Simulation summary

Crystal	Space group	System	Method	Remark	Result
ordered In0.75Al0.25	I4/mmm, no. 139	-	revTPSS	doubtful: it includes the strain energy of another functional's geometry	formation energy 0.1 eV atom⁻¹
Mg3Zn2CdS3Se3	P31m	-1.2% uniaxial strain along [0001]	PBEsol+U	-	harmonic mean of the directional hole effective masses 0.369 m_e
Y2Re4SiGeC2	Amm2	-	PBEsol	-	density of states within about 0.2 eV of the Fermi energy 0.472 states/eV per atom
ScIn2GaO6	R3, no. 146	(0001) biaxial strain, ε∥ = -3.6%, ε⊥ = 0	SevenNet-l3i5 (machine-learned potential)	-	minimum optical phonon frequency ω_min at the Γ point (imaginary modes negative) 139.8 cm-1